Simulation summary

LAK on r²SCAN+rVV10 geometries gives N-doped 2H-MoS2 (P63/mmc) with 2.08% of S sites substituted (7.7×10²⁰ cm⁻³) (bulk layered crystal, periodic array of neutral dopants, at the undoped r2SCAN+rVV10 lattice, no spin-orbit coupling) (remark: not checked against measurements; one dopant per cell can't show mixed charge states) a number of mobile holes per impurity atom of 1.